DFT results

We ran r2SCAN+rVV10 on rhombohedral Na4La3AcSe8 (space group No. 166) and found that its formation energy from the elements is -2.01 eV/atom.